{"compound": "gaseous YCl3(C2H4)⁻", "system": "doublet, anion of: trichloro(ethylene)yttrium", "method": "ωB97X-D3(BJ)", "smallest Cl–Y–Cl bond angle [deg]": 107, "max. bond angle Cl-Y-Cl [deg]": 116}